{"compound": "KP3Si2", "space_group": "#15", "system": "point defect C_P, 8f lattice site located at 0.15, 0.32, 0.82", "method": "r²SCAN with HSE06 band edges", "remark": "further charges may be stable", "unpaired electron count at charge 0": 1, "unpaired electron count at charge -1": 0.00}
{"compound": "(100)-oriented BaGeO5Sn surface", "space_group": "#15", "system": "O-terminated, with O and BaSnGeO beneath, from the bulk band edges", "method": "r2SCAN", "ionization energy [eV]": 6.68}
{"compound": "AlPSi", "space_group": "#156", "system": "point defect C_P, on the 1c lattice site with fractional coordinates 2/3, 1/3, 0.42", "method": "r²SCAN with HSE06 band edges", "(0/−1) charge transition level above the VBM [eV]": 0.06, "(0/−1) charge transition level below the CBM [eV]": 1.59}
{"compound": "terbium chromate(V)", "space_group": "#141", "system": "(101) facet, O-terminated, with CrO and O beneath", "method": "r2SCAN", "E_vac − E_F [eV]": 5.51}
{"compound": "(111)-oriented half-Heusler RhScTe surface", "system": "terminated by half a plane of Te, with Rh beneath and, on the other side, terminated by half a plane of Te, with Sc beneath", "method": "r2SCAN", "average surface energy [J/m2]": 1.39, "average of the principal surface stresses (mean of both faces, tension positive) [N/m]": 1.2}
{"compound": "(010)-oriented zirconium(IV) chloride surface", "space_group": "#13", "system": "terminated by 2 Cl, with Zr beneath", "method": "r²SCAN+rVV10", "directionally averaged tensile surface stress [N/m]": 0.0}
{"compound": "(20-1)-oriented Cu2HfTe3 surface", "space_group": "#12", "system": "Te-terminated, with Te and Hf beneath, from the bulk band edges", "method": "r2SCAN", "ionization energy [eV]": 4.49}
{"compound": "strontium dihydroxide", "space_group": "#62", "system": "point defect Cl_O, 4c site at fractional coordinates (0.37, 0.25, 0.87), growth optimized for forming this defect", "method": "r²SCAN with HSE06 band edges", "defect formation energy with E_F halfway between the VBM and CBM [eV]": 1.22}
{"compound": "NiBi", "space_group": "Cmcm", "system": "(010) surface, ending in Bi over Ni", "method": "r2SCAN", "directionally averaged tensile surface stress [N/m]": 2.1}
{"compound": "(01-12)-oriented LiO6SbSr3 surface", "space_group": "#167", "system": "terminated by half a plane of LiSr, with O beneath", "method": "r2SCAN", "vertical relaxation of surface lithium (negative towards the centre of the slab) [Å]": -0.23, "vertical relaxation of surface strontium (negative towards the centre of the slab) [Å]": -0.23}
{"compound": "CoNbTe2", "space_group": "#64", "method": "r²SCAN+rVV10", "first-neighbor distance r(Co–Co) [Å]": 2.51, "Co–Te nearest-neighbor distance [Å]": 2.54, "Co–Nb nearest-neighbor distance [Å]": 2.61}
{"compound": "(100)-oriented H2Mn3O16P4Sr2 surface", "space_group": "#14", "system": "O-terminated, with Sr beneath, from the bulk band edges", "method": "r²SCAN+U", "ionization energy [eV]": 5.51}
{"compound": "FK3O4Se", "space_group": "#140", "system": "excess electron self-trapped as a small polaron", "method": "r2SCAN", "trapping energy E_trap [eV]": 1.47, "level depth from the CBM (E_CBM − E) [eV]": 4.11, "structural distortion energy ΔE_dist [eV]": 2.64, "barrier height for site-to-site hopping [eV]": 0.96}
{"compound": "Sr3AlAs3", "space_group": "Cmce", "system": "Al vacancy", "method": "r²SCAN+rVV10 with HSE06 band edges", "remark": "further charges may be stable", "zero-phonon transition energy for electron capture by the q = -2 defect [eV]": 0.81, "d_FC (electron capture, initial charge state -2) [eV]": 0.14, "PL peak position for radiative electron capture by the -2 charge state [eV]": 0.66, "full width at half maximum of the emission band at 300 K for electron capture at charge -2 [eV]": 0.20}
{"compound": "IrLa2NiO6", "space_group": "#14", "method": "r²SCAN+U", "E above hull [meV per atom]": 0.0, "volumetric mass density [g/cm^3]": 8.34, "ΔE_f with SOC [eV atom⁻¹]": -2.503}
{"compound": "cubic Sc2O3", "space_group": "Ia-3", "system": "Mg on Sc's site next to Zr on Sc's site", "method": "r2SCAN", "E_b ((Mg_Sc–Zr_Sc)^0 from Mg_Sc^-1 + Zr_Sc^+1, > 0 is attractive) [eV]": 0.32, "E_b ((Mg_Sc–Zr_Sc)^-2 from Mg_Sc^-1 + Zr_Sc^-1, > 0 is attractive) [eV]": -0.08}
{"compound": "Ga4Mn", "space_group": "#229", "system": "dilute Cu impurity", "method": "r2SCAN", "remark": "it replaces Ga", "ΔH_soln (at solute saturation) [eV]": 0.67, "solute misfit volume [Å³ per solute atom]": -3.2}
{"compound": "L10 FeNi", "space_group": "P4/mmm", "system": "(100) surface, ending in half a plane of Ni over Fe", "method": "r2SCAN", "atom-projected moment m of the Ni atoms closest to the surface [μB]": 0.85, "atom-projected moment m of the Fe atoms closest to the surface [μB]": 3.09}
{"compound": "O8SnSr6", "space_group": "#225", "system": "point defect Sr_Sn, in the growth environment that most promotes this defect", "method": "r²SCAN with HSE06 band edges", "remark": "further charges may be stable", "defect formation energy with E_F halfway between the VBM and CBM [eV]": 1.73}
{"compound": "Pb2As3O6Br", "space_group": "P21/m", "system": "(102) surface, ending in Pb over O, from the bulk band edges", "method": "HSE06", "ionization energy [eV]": 6.09}
{"compound": "(01-12)-oriented Ba4HfO12Ru3 surface", "space_group": "#166", "system": "BaO-terminated, with BaO2 beneath, from the bulk band edges", "method": "HSE06", "ionization energy [eV]": 3.83}
{"compound": "(101)-oriented In3Rh4Sc surface", "space_group": "#139", "system": "Rh-terminated, with In, Rh, In, Rh and Sc beneath", "method": "r2SCAN", "E_vac − E_F [eV]": 4.62}
{"compound": "(11-26)-oriented rhombohedral dichromium trisulfide surface", "system": "terminated by 3 S, with Cr beneath", "method": "r2SCAN", "vertical relaxation of surface sulfur (negative towards the centre of the slab) [Å]": 0.01}
{"compound": "YAG (Y3Al5O12)", "space_group": "Ia-3d", "system": "Mo on Al's site, site 16a at 0 0 0", "method": "r²SCAN with HSE06 band edges", "remark": "further charges may be stable", "unpaired electron count at charge +3": 0.00, "unpaired electron count at charge +2": 1, "unpaired electron count at charge +1": 2, "unpaired electron count at charge 0": 3}